Computed values

Within DFT (r2SCAN), V3Cr2Al (space group P4/mmm) is found to have a length of lattice vector a of 2.970 Å, a c of 8.748 Å, a mass density of 6.107 g/cm3, a nearest-neighbor distance averaged over all atoms of 2.505 Å and an average distance between Cr and its 8 nearest neighbours of 2.509 Å.